First-principles data

| Formula | Symmetry | Functional | High-frequency dielectric constant ε_∞ (r2SCAN) | experiment |
|---|---|---|---|---|
| rock salt NaF | Fm-3m, No. 225 | r2SCAN meta-GGA | 1.82 | electronic permittivity = 1.7 (square of refractive index) |
| NaBePO4 | I-4, No. 82 | r2SCAN meta-GGA | 2.36 | - |
| Y2Mg6S9 | P-31m, No. 162 | r2SCAN meta-GGA | 5.24 | - |
| Hf(AsO4)Cl | P4/nmm, No. 129 | r2SCAN meta-GGA | 3.28 | - |
| BaPbTiO4 | P2_1, No. 4 | r2SCAN meta-GGA | 4.18 | - |
| SrAl2S4 | Cccm | r2SCAN meta-GGA | 4.21 | - |
| CsAgCl2 | P2/m, No. 10 | r2SCAN meta-GGA | 2.79 | - |
| NH4SnI5 | P-42m, No. 111 | r2SCAN meta-GGA | 4.36 | - |
| LuAlO3 | P6_3/mmc, No. 194 | r2SCAN meta-GGA | 3.59 | - |
| Li3VO4 | I-42m, No. 121 | r2SCAN meta-GGA | 3.08 | - |
| KInAt4 | I-42m, No. 121 | r2SCAN meta-GGA | 3.85 | - |
| AgO | P21/c | r2SCAN meta-GGA | 19.64 | - |